Within PBEsol, TiNaCs2Br6 [#225] is found to have a D(E) averaged from about 0.2 eV below to about 0.2 eV above EF of 0.716 states/eV per atom, a spin polarisation near the Fermi level of 100 %, a G_VRH of 10.44 GPa, a VRH Young's modulus of 26.56 GPa, an elastic constant C11 of 38.48 GPa and an elastic constant C12 of 9.85 GPa.